Formula	Space group	Case	Method	Remark	Average electron effective mass [m_e]	observed
Cs2NiBrCl5	I4mm	-	DFT (PBEsol)	doubtful	0.97	-
GaSbO4	C2/m	-	OFR2	-	0.23	-
CsBe4As3	P4/mmm	-	mBEEF	-	0.25	-
Mo2OsTe4	P-1	-	r2SCAN meta-GGA	-	0.75	-
Ca2Cu2Cr2TeS5	Pm	-	SCAN+rVV10	doubtful	0.57	-
Mg2SOCl2	C2	-	HSE12s	-	0.51	-
Rb2InGaAs2O	Cm	at 2 GPa	r²SCAN-L	doubtful	0.31	-
Si3CO8	C2	-	r2SCAN meta-GGA	-	0.59	-
C24H16F4I2N2	P-1	+1.2% uniaxial strain along [010]	vdW-DF-cx	doubtful: the k-points may have missed a band edge, or a crossing of bands	8.18	-
C5FeS5	C2/c	at 6 GPa	rVV10	-	4.62	-
AgAlSiTe4	I-4	+2.4% uniaxial strain along [001]	r2SCAN meta-GGA	-	0.51	-
PbMg2Zn2SeTe4	Cm	-	DFT-LDA	-	0.21	-
C8H8BrNS2	P21	-	HSE06+D3(BJ)	-	2.26	-
C9H3F2NO2S	C2/c	-	HSE12	-	5.15	-
AsS2	C2/m	+2% uniaxial strain along [010], other dimensions held	optPBE-vdW	-	0.58	-
InAl7As7P	Cm	-	DFT (PBEsol)	doubtful	0.32	-
PbBi2Ta2O9	I4/mmm	-	SCAN	-	0.46	-
SrYAuSe3	Cmcm	-	r2SCAN meta-GGA	-	0.23	-
cubic stannic oxide	Pa-3	+2.25% shear strain between [110] and [001]	r2SCAN meta-GGA	-	0.17	unstrained SnO2 (P42/mnm): electron mass = 0.3 m_e (density-of-states)
ScSbSe3	-	sheet	r2SCAN meta-GGA	-	0.26	-
C16H12O2Se9	P-1	-	HSE06+D3(BJ)	doubtful	7.01	-
RbTl2TaSe4	I-42m	-	HSE06 hybrid DFT	-	1.01	-
ordered In0.4Ga0.6P	Imm2	+1.6% biaxial strain in the (100) plane, other dimensions held	r²SCAN+D4	-	0.10	-
Sr2TeSe2	I4/mmm	-	r2SCAN meta-GGA	-	0.31	-